First-principles data

## single aluminum adatom at a close-packed step of Ir(100)
PBEsol results
adsorption energy difference between the foot of the step and the terrace (step minus terrace, negative if the step is favored): -0.254 eV

## a single Al adatom at a B step (with a triangular microfacet) of Ag(111)
PBEsol results
remark: the adatom is metastable, as it's lower once it enters or rearranges the surface
adsorption energy difference between the foot of the step and the terrace (step minus terrace, negative if the step is favored): -0.774 eV

## single ruthenium adatom at a close-packed step of Nb(110)
PBEsol results
remark: the adatom is metastable, as it's lower once it enters or rearranges the surface
adsorption energy difference between the foot of the step and the terrace (step minus terrace, negative if the step is favored): -0.835 eV

## single gold adatom at an A-type step, with its square microfacet, on Pt(111)
RPBE results
adsorption energy difference between the foot of the step and the terrace (step minus terrace, negative if the step is favored): -0.575 eV

## Zr/Ru(0001) (single adatom, B step, triangular microfacet)
PBEsol results
adsorption energy difference between the foot of the step and the terrace (step minus terrace, negative if the step is favored): -0.733 eV